DFT results

r2SCAN predicts that P/Se site exchange in Ag3PSe4 (space group Pmn21) (charge: 0) has a swap energy ΔE_swap for two nearby atoms of 2.83 eV.
r2SCAN predicts that La/Ta site exchange in LaTa3O9 (space group Pnma) (charge: 0) has a swap energy ΔE_swap for two nearby atoms of 4.84 eV.
r2SCAN gives Ga/Ge site exchange in Mn4GaGeC2 (space group P-6m2) (charge: 0) a swap energy ΔE_swap for two nearby atoms of -0.09 eV.
r2SCAN gives O and S on each other's sites in La2O2(SO4) (space group C2/c) (charge: 0) a swap energy ΔE_swap for two nearby atoms of 12.01 eV.